Calculated properties

Formula  Symmetry  System  Theory  Remark  Substitution energy [eV]
trigonal Zr₂Ni₁₂Si₇  P3̄  Si-site Cu (6-fold site), 1 in 14  DFT-PBEsol  -  1.91
cubic Fe₂CoGe  F4̄3m  Co-site Rh, 1 in 8  DFT (r2SCAN)  doubtful: it includes the strain energy of another functional's geometry  -0.43
CsMnAs  P4/nmm  Li substituting for Mn, 1 in 8  SOGGA11  doubtful: it includes the strain energy of another functional's geometry  -0.60
Ta2VO6  P42/mnm  Ga substituting for V, 1 in 4  DFT-PBEsol  not the ground state  1.37